DFT results

Ba$_{2}$Bi$_{2}$O$_{2}$Se$_{3}$ (C2/m, No. 12)
functional: DFT (PBEsol)
static k value: 35.7

NbPd$_{2}$Zn (I4/mmm, No. 139)
functional: DFT (r2SCAN)
incompressibility: 187 GPa

YVO4 (Cmcm)
functional: DFT (r2SCAN)
crystallographic density D$_{x}$: 3.784 g/cc
⟨d$_{NN}$⟩: 1.794 Å
cell parameter a: 5.781 Å
b-axis length: 8.639 Å
lattice constant c: 7.165 Å
shortest distance between vanadium and a neighbouring atom: 1.668 Å
observed: YVO4 (I41/amd): density = 4.22 g/cm³ (298 K)

MgCdZn$_{2}$Te$_{4}$ (R3m, No. 160)
functional: DFT (r2SCAN)
lowest zone-centre optic mode frequency (negative when imaginary): 27.49 cm^-1
average high-frequency dielectric constant: 6.972
directionally averaged long-wavelength refractive index: 2.640

TiMo$_{2}$S$_{4}$Se$_{2}$ (P$\bar{3}$m1, No. 164)
functional: r2SCAN+rVV10
incompressibility: 44 GPa

CsKCa$_{2}$Sb$_{2}$ (P4mm, No. 99)
functional: DFT (PBEsol)
average volume per atom: 40.1 Å³ per atom

HfRhIrSn (F$\bar{4}$3m, No. 216)
functional: DFT (r2SCAN)
E$_{form}$: -0.70 eV per atom

ZnCl$_{2}$ (I$\bar{4}$2d, No. 122)
functional: DFT (PBEsol)
lowest zone-centre optic mode frequency (negative when imaginary): 66.94 cm^-1

ordered Ga$_{0.8}$Al$_{0.2}$As (R3m, No. 160)
functional: DD-r2SCANH
calculated energy band gap: 1.58 eV
observed: Ga0.8Al0.2As (alloy, F-43m): band gap = 1.7 eV (film, host layers of quantum well solar cell)

ZnY2 (P4/mmm)
functional: DFT (PBEsol)
E$_{form}$: -0.23 eV per atom

CsAuSe (Cmcm, No. 63)
functional: BEEF-vdW
E$_{form}$: -0.83 eV per atom

Cs$_{2}$P$_{2}$S$_{5}$O (Imm2, No. 44)
functional: hybrid DFT (HSE06)
ω$_{max}$(Γ) of the simulation cell: 790.7 cm^-1
formation energy referenced to the Immm phases of CsPS$_{3}$ and CsPO$_{3}$: -6.135 meV atom⁻¹

tetragonal BaMoO$_{4}$, +1.5% isotropic strain within the (001) plane
functional: TPSSh
calculated energy band gap: 5.07 eV
observed: unstrained BaMoO4 (scheelite, I41/a): optical gap = 4.5 eV (powder, ball-milled 5 h at 500 rpm, crystallite size 24 nm, UV-Vis absorption)

Nb$_{2}$PtNi (I4/mmm, No. 139)
functional: r2SCAN+rVV10
E$_{form}$: -0.43 eV per atom

SnGePAs (R3m, No. 160)
functional: DFT (r2SCAN)
DOS within ~0.2 eV of E$_{F}$: 0.351 states/eV per atom
average Fermi velocity: 7.773 10⁵ m/s
direction-averaged Drude plasma frequency: 5.016 eV
ħω_p,ab: 5.851 eV
Drude ħω_p (c-axis component): 2.647 eV
mean ρ$_{0}$ × λ over crystal directions: 17.19 10⁻¹⁶ Ω m²

Co$_{2}$RhNi$_{3}$Mg$_{6}$ (Immm, No. 71)
functional: DFT (PBEsol)
average volume per atom: 13.6 Å³ per atom